Computed values

| Crystal | Space group | System | Method | Remark | Binding energy to the dislocation in charge state +1 (positive = attractive) [eV] |
|---|---|---|---|---|---|
| InP | F-43m, no. 216 | Ge on In's site at the P core of the 30° Shockley partial, Burgers vector 1/6⟨112⟩, line along ⟨110⟩, glide plane (111), core structure: glide set, with its core atoms paired along the line, one defect per 16.7 Å of line | HSE06 on r²SCAN geometries | the same calculation in r2SCAN missed its lab check in Si; includes the potential of a charged line, which depends on the cell | 0.17 |